Calculated properties

With PET-OMat-S (machine-learned potential), we obtain for BGaNP in P3m1 ((0001) biaxial strain, ε$_∥$ = -3.6%, ε$_⊥$ = 0) a strain energy E$_s$ of 40.91 meV atom⁻¹ and a direction-averaged in-plane stress σ$_{ip}$ (positive for tension) of -16.17 GPa. Calculations on AgGaZr$_2$ in P4/mmm with r²SCAN yield a phonon-limited basal-plane resistivity at room temperature of 27.46 μΩ cm, a c-axis resistivity due to electron-phonon scattering at room temperature of 57.31 μΩ cm, an EPC constant λ of 0.700 and an electronic MFP λ$_e$ (T = 300 K) of 4.200 nm. With PBEsol, we obtain for BiPS$_3$SbSc$_6$ in C2 a theoretical energy gap of 0.00 eV. With r²SCAN, we obtain for BCFe$_2$ in Amm2 a softest optical mode frequency at q = 0 (negative if unstable) of 194.3 cm-1. With r²SCAN, we obtain for Mg2CoSn in P63/mmc (+1% uniaxial strain along [11-20]) a softest optical mode frequency at q = 0 (negative if unstable) of 82.09 cm-1. In the lab, FePd3 (Pm-3m) at ambient pressure shows a band gap of 0 eV (a metal, no gap). Calculations on L12 FePd$_3$ (at a pressure of 10 GPa) with MS-PBEl yield a theoretical energy gap of 0.00 eV. Calculations on GaB3N4 in P-43m with PBEsol yield a volume per atom of 7.1 Å^3/atom. Measurements on GaTe (C2/m) find a band gap of 1.8 eV (layered, 0 K). With HSEsol, we obtain for monoclinic GaTe a theoretical energy gap of 1.62 eV. With RPA@PBEsol, we obtain for NiIr3Co4 in C222 (remark: doubtful: it includes the strain energy of another functional's geometry) a formation energy from the elements of 0.02 eV/atom. With r²SCAN, we obtain for LiNa$_3$Se$_2$ in P$\bar{4}$m2 a theoretical minimum direct band gap of 2.926 eV. With r²SCAN+rVV10, we obtain for F$_6$FrIr in R$\bar{3}$ a volume per atom of 17.4 Å^3/atom. With r²SCAN+rVV10, we obtain for MoS$_3$TaTe in P3m1 ((0001) biaxial strain, ε$_∥$ = +2%, ε$_⊥$ = 0) (remark: doubtful: a missing or small moment may come from starting with too little spin, or none) a density of states N(E) averaged over approximately E$_F$ ± 0.2 eV of 0.556 states/eV per atom and a largest local spin magnetic moment μ$_{spin}$ of 0.000 μB. With PBEsol, we obtain for CN$_3$RuTi$_3$ in Pmm2 a density of states N(E) averaged over approximately E$_F$ ± 0.2 eV of 0.323 states/eV per atom, an isotropic shear modulus μ (Hill approximation) of 109.8 GPa, a VRH Young's modulus of 292.0 GPa, a Poisson's ratio (Voigt–Reuss–Hill average) of 0.330, a polycrystalline longitudinal sound velocity of 8.161 km/s and a polycrystalline transverse sound velocity of 4.114 km/s. Calculations on CaInPbSc in F$\bar{4}$3m with PET-OMAD-S (machine-learned potential) yield a formation energy from the elements of -0.42 eV/atom. With r²SCAN+D3(BJ), we obtain for BaCa$_2$O$_2$Se$_2$Sr in P3m1 a softest optical mode frequency at q = 0 (negative if unstable) of 52.16 cm-1, an average ε$_∞$ of 3.900, an orientationally averaged refractive index in the long-wavelength limit of 1.975 and a birefringence Δn (n$_e$ − n$_o$) of -0.011. Calculations on YSe2 in C2/m with PET-OMAD-S+D3(BJ) (machine-learned potential) yield a volume per atom of 24.6 Å^3/atom.